Task: estimate the r²SCAN+rVV10 result for Co2NbTe2 (Pnma, no. 62).
Answer: energy of formation -0.25 eV/atom

Task: estimate the r2SCAN result for Hf6PtC4 (Cmcm).
Answer: net moment 0.00 μB/atom

Task: estimate the r2SCAN result for La2H4Se (R-3m, no. 166).
Answer: volume 15.4 Å³/atom

Q: What does r²SCAN+rVV10 give for YBi4Te7 (P-3m1, no. 164)?
A: The energy of formation is -0.48 eV/atom.